Calculated properties

Within HSE06+SOC, CB electrons in Ta3O6N (space group Cm, monoclinic) is found to have a Seebeck coefficient (1e+21 cm⁻³ doping, 300 K) of -11 uV/K.